DFT results

hexagonal O3 Pd1 Ra1 (P63mc), Cu-on-Pd substitution, 1-in-6 replacement | DFT-PBEsol (remark: doubtful: the cell isn't fully relaxed) | substitutional energy 1.05 eV
Nb2Mn3Rh (P63/mmc), Cu substituting for Rh, 1 in 6 | GAM (remark: doubtful: it includes the strain energy of another functional's geometry) | substitutional energy 0.93 eV
SnS2 (C2/m), Bi substituting for S, 1 in 24 | r2SCAN+D3(BJ) | substitutional energy 1.56 eV
monoclinic C6 Si5 Sn1 (Cm), B-on-Si substitution (site 2 of 5), 1-in-15 replacement | DFT-PBEsol | substitutional energy 2.60 eV
monoclinic Ge3 Ti4 V1 (C2/c), W-on-vanadium substitution, 1-in-4 replacement | DFT-r2SCAN | substitutional energy 0.48 eV
monoclinic As7 Ga3 In4 (Cm), Hg-on-In substitution (site 3 of 4), 1-in-12 replacement | r2SCAN+rVV10 (remark: doubtful: it includes the strain energy of another functional's geometry) | substitutional energy 1.39 eV
tetragonal Cu1 Nb2 Ti1 (P4mm), Mo-on-Ti substitution, 1-in-8 replacement | DFT-HSE06 | substitutional energy 0.31 eV
trigonal Mo3 N6 Ti1 Zr2 (P312), S-on-N substitution, 1-in-18 replacement | DFT-HSE06 (remark: doubtful: it includes the strain energy of another functional's geometry) | substitutional energy 0.98 eV
cubic Al1 C1 Ti3 (Pm-3m), Zn-on-Ti substitution, 1-in-24 replacement | r2SCAN+SOC | substitutional energy 1.75 eV
hexagonal As1 Au1 Sr1 (P-6m2), Zn-on-Au substitution (site 2 of 2), 1-in-12 replacement | r2SCAN+SOC (remark: doubtful: it includes the strain energy of another functional's geometry) | substitutional energy 0.81 eV
cubic Ag1 Nb6 Pt1 (Pm-3), Au-on-Pt substitution, 1-in-4 replacement | DFT-PBEsol | substitutional energy 1.23 eV
hexagonal Mo2 S8 Sn1 W1 (P-6m2), Se-on-S substitution (site 1 of 4), 1-in-24 replacement | r2SCAN+D3(BJ)-ATM | substitutional energy 0.45 eV
beta-TeO3, P-on-Te substitution, 1-in-8 replacement | DFT-PBEsol | substitutional energy -0.41 eV
tetragonal C1 N2 Ti2 V1 (I4mm), O-on-C substitution, 1-in-5 replacement | DFT-r2SCAN | substitutional energy -4.10 eV
TaW3S4Se4 (Pmm2), As substituting for Se (next to 3 W), 1 in 8 | PET-OMat-S (machine-learned potential) (remark: doubtful: it includes the strain energy of another functional's geometry) | substitutional energy 1.21 eV
AuCu2Zn (P4/mmm), Ga substituting for Zn, 1 in 8 | r2SCAN+SOC | substitutional energy 0.11 eV